Calculations on tetragonal Ti₂NbCN₂ (#139) with GGA-PBEsol yield a single-crystal elastic constant C33 of 689.1 GPa, a single-crystal elastic constant C44 of 170.6 GPa, a directionally averaged bare plasma frequency of 6.442 eV, an intraband plasma frequency ω_p (E ∥ ab) of 7.322 eV, a (ρλ)_avg over directions of 8.383 10⁻¹⁶ Ω m² and a basal-plane resistivity scaling figure of merit (ρ_0λ) of 6.580 10⁻¹⁶ Ω m².

Calculations on zinc-blende BeSe (F-43m) with PET-OMAD-S (machine-learned potential) yield a cell volume per atom of 16.9 A^3/atom.

Calculations on tetragonal RhCuAl₄ (#97) with RPBE (remark: doubtful: it includes the strain energy of another functional's geometry) yield a formation energy of -0.41 eV per atom.

With PBEsol on HSE06 bands with spin–orbit coupling, we obtain for CaAlSiH (P3m1) a hole mobility μ_h at 300 K (averaged over directions) of 356.8 cm² V⁻¹ s⁻¹, a μ_h in the basal plane at 300 K of 415.6 cm² V⁻¹ s⁻¹ and a μ_h (∥ c, 300 K) of 239.1 cm² V⁻¹ s⁻¹.